Calculated properties

ωB97X-D3(BJ) gives gaseous Pd(CO)4⁻ (doublet, in loosely held pieces, anion of: tetracarbonylpalladium) a Pd-C distance (min.) of 1.935 angstrom. ωB97X-D3(BJ) gives gaseous Pd(allyl)(OH) (name: (allyl)(hydroxo)palladium) a shortest Pd–C bond length (central atom to ligand) of 2.051 angstrom, a longest center-to-ligand Pd–C distance of 2.136 angstrom, a R_Pd–O of 1.938 angstrom and a O-Pd-allyl angle of 159 degrees. ωB97X-D3(BJ) predicts that gaseous Pd(allyl)H (name: (allyl)hydridopalladium) has a shortest Pd–C bond length (central atom to ligand) of 2.025 angstrom, a longest center-to-ligand Pd–C distance of 2.339 angstrom, a r(Pd-H) (center to ligand) of 1.582 angstrom and a H-Pd-allyl angle of 131 degrees. ωB97X-D3(BJ) gives gaseous Pd(CO)3⁺ (doublet, cation of: tricarbonylpalladium) a shortest Pd–C bond length (central atom to ligand) of 2.065 angstrom, a longest center-to-ligand Pd–C distance of 2.103 angstrom, a smallest C–Pd–C bond angle of 97 deg and a widest C–Pd–C angle of 166 deg. ωB97X-D3(BJ) gives gaseous PdCpF (name: (cyclopentadienyl)fluoropalladium) (remark: a ground state's spin is unsure) a shortest Pd–C bond length (central atom to ligand) of 2.248 angstrom, a longest center-to-ligand Pd–C distance of 2.331 angstrom, a R_Pd–F of 1.945 angstrom and a ∠Cp–Pd–F of 159 deg.